tetragonal GaSb₃Zr₂ (P4̄m2)
functional: r²SCAN
intraband plasma energy at the r2SCAN level: 3.88 eV
r2SCAN resistivity of a square wire of width 8 nm at 300 K: 44.1 uOhm cm
phonon-limited resistivity at 77 K from the Ziman formula (r2SCAN): 5.15 uOhm cm
temperature coefficient of the phonon-limited resistivity at 300 K in r2SCAN: 0.356 % per K
Drude mean free time of electrons at 300 K from the r2SCAN functional: 10.6 fs
ratio of the largest to the smallest principal resistivity calculated with r2SCAN: 6.83

rhombohedral BaO₆SrTi₂ (R3m)
functional: r²SCAN
ω_max(Γ) without LO-TO splitting: 805 1/cm
frequency of the most intense Raman mode in the 120–400 cm⁻¹ range: 248 1/cm
dS/dΩ of the strongest Raman line within 120–400 cm⁻¹: 3502.2 10⁻⁹ per cm and steradian
combined scattering efficiency of all Raman peaks from 120 to 400 cm⁻¹ (longitudinal optical phonons omitted): 6552.8 10⁻⁹ per cm and steradian
area of the strongest Raman peak at 120–400 cm⁻¹ normalized to the total area above 50 cm⁻¹ (LO phonons omitted): 42 %

rhombohedral ordered Hf₀.₅Zr₀.₅N (R3̄m), compare: structure
functional: RPBE
volume calculated with the RPBE functional: 12.15 Å3/atom
E_form (GGA-RPBE): -1.516 eV/atom

rhombohedral Ga₃Li₂ (R3̄m)
functional: r²SCAN
volumetric mass density: 4.62 g cm⁻³
energy above the convex hull of competing phases: 134 meV atom⁻¹
cohesive energy (E_coh): 2.53 eV/atom
density of states at the Fermi level: 0.27 per eV per atom

orthorhombic Cu₂O₃Sr (Pmmm)
functional: r2SCAN, for the best-conducting or the mean polarisation
first plasmon energy E_p (best-conducting or mean polarisation): 2.88 eV

3R-S₂Ta
functional: r²SCAN
minimum principal-axis plasma energy ħω_p,min: 0.55 eV
solar absorption efficiency of a flat surface: 70 %
−ε′/ε″ (1550 nm): 0.88
reflectance at 1550 nm: 71 %
variation of reflectance R with polarisation at 1550 nm: 51 points
E_p,mid/E_p,max of the three principal plasma energies: 1

La2Ni12P5 (P21/m)
functional: r²SCAN
volumetric mass density: 7.60 g cm⁻³
energy above the convex hull of competing phases: 0 meV atom⁻¹
cohesive energy (E_coh): 4.96 eV/atom
density of states at the Fermi level: 0.67 per eV per atom

cubic Al₃Pd₄Zn (Im3̄m)
functional: r²SCAN
net spin moment: 0.0 μB/atom

triclinic Br₁₀PtSc₆ (P1̄)
functional: r2SCAN+rVV10 with independent particles and HSE06's gap, at long wavelengths
static birefringence Δn (IPA): 0.107
n(0) (IPA): 2.64

monoclinic In₂STe₂ (Cc)
functional: HSE
calculated electronic band gap: 2.0 eV

tetragonal BiCsMn (P4/nmm)
functional: r2SCAN+rVV10
maximum eigenvalue of the hole effective-mass tensor: 38.54 m_e
splitting between the top two valence bands at the VBM: 0.00 eV
minimum CB to CB+1 separation ΔE_min around the CBM: 0.00 eV
minimum splitting between the top two valence bands near the VBM: 0.00 eV

rhombohedral Ba₂O₆PbW (R3̄)
functional: r²SCAN
electron density-of-states effective mass: 1.57 m_e
m*_e along the lightest axis: 0.71 m_e
electron effective mass in the heaviest direction: 0.72 m_e
splitting between the lowest and next conduction bands at the conduction band minimum: 0.40 eV
m*_DOS,h: 1.03 m_e
m_h* along the lightest direction: 0.45 m_e

KZnP (P63/mmc)
functional: HSE
net spin moment: 0.0 μB/atom

tetragonal Al₄CoScSi (P4/mmm)
functional: GGA-PBEsol
formation energy per atom: -0.5 eV/atom

hexagonal NZr₃ (P6₃/mmc)
functional: r²SCAN
net spin moment: 0.0 μB/atom

cubic Ca₃Ge₃Lu₂O₁₂ (Ia3̄d), temperature: 300
functional: Boltzmann equation in PET-MAD, on a structure that the potential relaxed and DFT didn't
off-diagonal share of the lattice thermal conductivity at 300 K in an MLIP-based BTE calculation: 22 %
4ph share of the total scattering rate of heat-carrying phonons at 300 K (phonon BTE with an ML potential): 3 %
Λ at κ_cum/κ_L = 0.5 (MLP-based phonon BTE, 300 K): 31.1 nm
aa component of the lattice thermal conductivity tensor at 300 K (phonon Boltzmann equation, ML interatomic potential): 3.04 W/(m K)
κ_lat along the b axis at 300 K from the phonon Boltzmann equation with a machine-learned potential: 3.04 W/(m K)
lattice thermal conductivity κ_L in the c direction at 300 K from the phonon BTE with a machine learning interatomic potential: 3.04 W/(m K)

trigonal CI₂Zr₂ (P3̄m1)
functional: phonons alone in PBEsol, at 300 K
300 K mean free path of conduction electrons: 21.8 nm

RbAsH2 (C2)
functional: r2SCAN+rVV10
volumetric mass density: 2.94 g cm⁻³
energy above the convex hull of competing phases: -14 meV atom⁻¹
cohesive energy (E_coh): 2.45 eV/atom

orthorhombic CuMgS₃Y (Cmcm)
functional: HSE
calculated minimum direct energy gap: 2.26 eV

monoclinic CaO₆V₂ (C2/m), gap: G0W0
functional: the Bethe-Salpeter equation (on r2SCAN's bands, from G0W0's gap)
calculated excitation energy of the lowest bright exciton (using the G0W0 quasiparticle gap): 3.27 eV

orthorhombic Cu₄Ga₃Nb₆ (P2₁2₁2₁)
functional: r2SCAN, from the Fermi surface
average plasma frequency: 1.29 eV

trigonal ClIn₃Se₃ (P3m1)
functional: HSE06+D3
calculated minimum direct energy gap: 1.45 eV
volumetric mass density: 5.40 g cm⁻³
energy above the convex hull of competing phases: 73 meV atom⁻¹

hexagonal CaCuZn₄ (P6̄m2)
functional: r²SCAN
calculated electronic band gap: 0.0 eV

rhombohedral CaPo₂Y (R3̄m)
functional: GGA-PBEsol
volumetric mass density: 7.17 g cm⁻³
density of states at the Fermi level: 0.46 per eV per atom

orthorhombic B₄NbV (Immm)
functional: GGA-PBEsol
atomic volume: 8 Å3/atom

BaCa2Au4 (Immm)
functional: GGA-PBE
net spin moment: 0.0 μB/atom

half-Heusler LiMgP (F4̄3m)
functional: r2SCAN+rVV10
formation energy per atom: -0.9 eV/atom

tetragonal LaPPd₂Si (I4mm)
functional: optB86b-vdW
volumetric mass density: 7.66 g cm⁻³
energy above the convex hull of competing phases: 37 meV atom⁻¹
density of states at the Fermi level: 0.40 per eV per atom

triclinic Li₄O₅Te (P1̄)
functional: HSE06, of the electrons alone, at long wavelengths
optical birefringence: 0.074
RI: 1.757

tetragonal Ca₂CuMgSb₄ (P4̄m2)
functional: GGA-PBEsol
volumetric mass density: 5.48 g cm⁻³
density of states at the Fermi level: 0.50 per eV per atom

Ca3Sc2Ti3O12 (R3)
functional: r2SCAN, of the electrons alone, at long wavelengths
RI: 2.129
optical birefringence: 0.160

Ta2AuC (P63/mmc)
functional: r²SCAN
net spin moment: 0.0 μB/atom